Simulation summary

RaSc2O4 (Pnma, orthorhombic) by r2SCAN → total magnetic moment per atom 0.00 μB per atom
B82-Zr2Al (P6_3/mmc, hexagonal) by r2SCAN → modulus of rigidity (G) 59 GPa, Young's modulus of elasticity 149 GPa
In24MoAs7Te24 (Cm, monoclinic) by HSE06 → calculated electronic band gap 0.60 eV
C6O3N6 (P2_1, monoclinic), (10-1) facet by r2SCAN+rVV10 → surface energy 0.15 J/m2
Ag16ScGa15Te8S24 (P1, triclinic) by r2SCANh → calculated electronic band gap 2.04 eV
MgZr(BO3)2 (R-3, rhombohedral) by HSE06 → atomic volume 9.9 Å³/atom
Bi3SbTe6 (R3m) by HSE06 → calculated smallest direct band-gap energy Eg,dir 0.78 eV
HfSi (Cmcm), (111) surface by r2SCAN → work function φ 4.21 eV
MgCdTeSe (R3m, rhombohedral) by r2SCAN → modulus of rigidity (G) 15 GPa, Young's modulus of elasticity 41 GPa
ThFe2Co3 (Cmmm, orthorhombic) by r2SCAN → atomic volume 14.8 Å³/atom
AsSeS5 (P1, triclinic) by evGW0 from r2SCAN → minimum direct band gap (evGW0) 3.60 eV
La3ZnAlS7 (P6_3, hexagonal) by HSE06 → calculated electronic band gap 3.31 eV
Y5Ta2O12 (C2/m, monoclinic) by r2SCAN → elongation of the Wulff shape 1.32, particle flatness (Wulff model) 1.081, largest {hkl} Wulff area fraction 42 %, Wulff-shape surface energy Σγ_hkl A_hkl/ΣA_hkl 1.16 J/m2, formation energy ΔEf for a 5 nm crystallite -3.502 eV/atom, equilibrium crystal shape (ECS) sphericity Ψ 0.91
ZnBeTe2 (P-4m2, tetragonal), (100) facet by r2SCAN → surface energy 0.36 J/m2
Cd2BeO3 (Cmc2_1, orthorhombic) by the study of doping limits (r2SCAN, against HSE06's band edges) → n-type doping limit (E_CBM − EF) -1.25 eV, EF − EV at the p-type doping limit 0.68 eV, minimum of the electron and hole doping limits -1.25 eV
BaZn2O3 (Immm) by DD-RSH-CAM → calculated band gap energy Eg from DD-RSH-CAM 4.35 eV
LaNi2GeSb (P4/nmm, tetragonal) by r2SCAN → bulk modulus B0 113 GPa
Ba2Sb2O5 (Pnma) by r2SCAN → calculated smallest direct band-gap energy Eg,dir 2.81 eV
V2Mo13 (P-1), (11-2) surface by r2SCAN → work function φ 4.54 eV
YCd3 (Cmcm, orthorhombic) by PBEsol → enthalpy of formation -0.33 eV/atom
Sc3Ag4Al4 (Immm) by r2SCAN → enthalpy of formation -0.35 eV/atom
LaPdP (P63/mmc), (10-12) surface by r2SCAN (remark: on (10−12), next to La and Pd) → energy barrier for H2S dissociation from the molecularly adsorbed state (r²SCAN) 0.02 eV, r2SCAN dissociative adsorption energy of H2S (adjacent fragments) -1.62 eV
laurionite-type Sr(OH)I by r2SCAN → bulk modulus B0 26 GPa
YPdAg2 (Pmmn, orthorhombic) by r2SCAN → bulk modulus B0 100 GPa
AgPt2Se4 (P2/m, monoclinic) by r2SCAN → ε_elec from r2SCAN 16.44
BaPdGa (P2_13, cubic), (110) facet by r2SCAN → r²SCAN adsorption energy of C 2.956 eV, CH3 adsorption energy using the regularized-restored SCAN (r²SCAN) functional 0.41 eV, ΔE(C*) − ΔE(CH3*) computed with r2SCAN 2.54 eV
D03 Ta3W (Fm-3m), dilute Hf solute by r2SCAN → hafnium heat of solution 0.40 eV, solution energy of Hf at the solubility limit 0.47 eV, relaxation volume of the Hf solute 6.0 Å^3
MgCN2 (R-3m, rhombohedral), (01-12) facet by band alignment in G0W0 (on r2SCAN's bands) → ionisation potential of the most stable crystal face from one-shot GW 7.18 eV, EA (G0W0) 0.46 eV
Sr3AlAs3 (Cmce, orthorhombic) by DD-r2SCANH with spin-orbit coupling → calculated electronic band gap 1.84 eV
La4SiO2 (Cmcm, orthorhombic) by r2SCAN+rVV10 → enthalpy of formation -1.99 eV/atom
monoclinic SrAl2O4 by a search for hops corrected in HSE06 (with a learned potential, which alone relaxed some or all structures) → Em (Cu_i, lowest-barrier path, HSE06) 1.38 eV
NdAg6Zn6 (Immm, orthorhombic), (013) facet by r2SCAN → surface energy 1.11 J/m2